Compound & Space group & System & Functional & Remark & Result & experiment \\
\hline
pyrite-type SnO$_2$ & - & - & rigid-ion Morse (force field) & - & longitudinal sound velocity v$_l$ (polycrystalline) 7.320 km s⁻¹; isotropic aggregate V$_S$ 4.148 km s⁻¹; elastic Debye temperature θ$_D$ 615.4 K & SnO2 (P42/mnm): Debye temperature 570 K; SnO2 (rutile, P42/mnm): longitudinal speed of sound 7.14 km/s (polycrystal), transverse speed of sound 3.84 km/s \\
cadmium copper oxide (CdCu$_3$O$_4$) & P3m1 & - & HSE06 & - & largest local magnetic moment (spin contribution) 0.785 μB & - \\
hcp Ag & P6$_3$/mmc & - & PBE & - & lowest zone-centre optic mode frequency (negative when imaginary) 57.96 cm^-1 & - \\
breithauptite (NiSb) & P63/mmc & -1% biaxial strain in the (0001) plane & r2SCAN & - & density of states within about 0.2 eV of the Fermi energy 0.421 states/eV per atom; mean magnitude of the group velocity on the Fermi surface 6.921 10⁵ m/s; strain energy 2.467 meV/atom; average in-plane stress (σ$_{xx}$ + σ$_{yy}$)/2 (tensile > 0) -2.408 GPa & - \\
Ti$_2$Mo$_2$S$_3$Se$_5$ & P3m1 & on the lattice of W2Mo2S3Se5 & PBE+D3(BJ) & - & avg. NN distance r$_{NN}$ 2.459 Å; Ti-site bond length averaged over the 6 nearest neighbours 2.488 Å & - \\
Ni-Cu-Sn compound Ni$_2$CuSn & Ama2 & +1% biaxial strain in the (001) plane, other dimensions held & PBEsol & - & density of states within about 0.2 eV of the Fermi energy 0.598 states/eV per atom; strain energy 2.937 meV/atom; average in-plane stress (σ$_{xx}$ + σ$_{yy}$)/2 (tensile > 0) 3.639 GPa & - \\
titanium vanadium boride (Ti$_3$VB$_4$) & Pm & +1% biaxial strain in the (001) plane & vdW-DF2 & - & density of states within about 0.2 eV of the Fermi energy 0.540 states/eV per atom; strain energy 3.260 meV/atom; average in-plane stress (σ$_{xx}$ + σ$_{yy}$)/2 (tensile > 0) 4.397 GPa & - \\
Al4PAs3 & P-43m & -1% uniaxial strain along [001] & PBEsol & - & mass density 3.400 g cm⁻³; avg. NN distance r$_{NN}$ 2.413 Å; shortest Al nearest-neighbour distance 2.391 Å; longest center-to-vertex distance in the Al coordination polyhedron 2.449 Å; mean strain normal to the load axis 0.341 % & - \\
magnesium zirconium tin oxide (Mg$_4$ZrSnO$_8$) & P2/m & +3% biaxial strain in the (001) plane & r2SCAN & doubtful & m$_h$* (harmonic average over directions) 1.536 m_0 & - \\
lutetium indium gallium oxide (Lu$_2$InGaO$_6$) & P$\bar{6}$m2 & - & PBE & doubtful: it includes the strain energy of another functional's geometry & formation energy from the elements -2.67 eV/atom & - \\
δ-WN & - & -1.5% biaxial strain in the (0001) plane & PBE & - & computed E$_{gap}$ 0.00 eV & - \\
Y2ScInN4 & C2/m & +2.4% uniaxial strain along [001] & PBEsol & - & strain energy 5.944 meV/atom; axial stress under uniaxial loading (tensile positive) 5.972 GPa & - \\
wurtzite InP & P63mc & - & r2SCAN+D3(BJ) & - & C33 140.7 GPa; C44 28.33 GPa; VRH Poisson's ratio 0.293; estimated Vickers hardness (empirical correlation) 5.169 GPa; longitudinal sound velocity v$_l$ (polycrystalline) 4.947 km s⁻¹; isotropic aggregate V$_S$ 2.675 km s⁻¹ & InP (cubic, F-43m): Knoop hardness 535 kgf/mm² (298 K); InP (zincblende, F-43m): Poisson's ratio 0.369 (300 K, stress and strain within {111} plane; derived from measured elastic constants, ultrasonic wave velocity), longitudinal speed of sound 5.13 km/s (300 K), transverse speed of sound 3.1 km/s (300 K) \\
cadmium mercury sulfide (Cd$_7$HgS$_8$) & Cm & - & SevenNet-0 (machine-learned potential) & without LO-TO splitting & highest phonon wavenumber at q = 0 (without LO–TO splitting) 276 cm^-1 & - \\
Cs2NaAuCl6 & I4/mmm & - & MACE-MPA-0+D3(BJ) (machine-learned potential) & - & lowest zone-centre optic mode frequency (negative when imaginary) -32.17 cm^-1 & - \\
zinc blende GaSb & - & - & LAK & - & compression modulus 53 GPa & bulk modulus 56.3 GPa (zincblende) \\
CuPt-ordered In$_2$AsSb & R3m & - & PBEsol & - & volume 31.7 Å³ per atom & - \\
cesium tin bromide (Cs$_2$SnBr$_6$) & Fm$\bar{3}$m & - & PBE & doubtful & m$_h$* (harmonic average over directions) 1.500 m_0 & - \\
zirconium palladium nickel silicide (ZrPdNi$_2$Si$_4$) & Pm & +1.5% biaxial strain in the (001) plane & PBE & - & density of states within about 0.4 eV of the Fermi energy 0.430 states/eV per atom & - \\
Ru-Co-Cu compound Ru$_2$CoCu & Pmmm & - & PBEsol & doubtful & longest center-to-vertex distance in the Co coordination polyhedron 2.567 Å & - \\
layered perovskite Sr$_2$MoO$_4$ & - & +2.4% uniaxial strain along [110] & PBEsol & - & mean strain normal to the load axis -0.774 % & - \\
WMo3S8 & Pmm2 & - & HSE06@PBE & - & computed lowest direct band-gap energy E$_{dir}$ 2.010 eV & - \\
Al$_7$Ga$_2$P$_3$As$_6$ & Cm & -3% uniaxial strain along [100] & LDA & - & m$_h$* (harmonic average over directions) 0.231 m_0 & - \\
Y2Sc3N5 & C2/m & -0.75% biaxial strain in the (001) plane & PBEsol & - & lattice parameter a 10.25 Å; lattice parameter b 4.620 Å; c-axis length 7.304 Å; mass density 5.151 g cm⁻³; avg. NN distance r$_{NN}$ 2.250 Å; shortest Y nearest-neighbour distance 2.311 Å & - \\